Computed values

Ge dangling bond with three Ge back-bonds in the near-interface region of Ge(001) covered by GeO2, 1.5 Å into the Ge from interface 2, total charge 0, reaction: Ge-H + HF → Ge-F + H2 / RPBE + transition-state theory with a kT/h prefactor (remark: one path at one site in one model; the reactants have a lower arrangement; not checked against measurements) / base-10 logarithm of the zero-point-corrected forward rate in s⁻¹ at 125 °C: -4.6 / base-10 logarithm of the zero-point-corrected forward rate in s⁻¹ at 400 °C: 2.8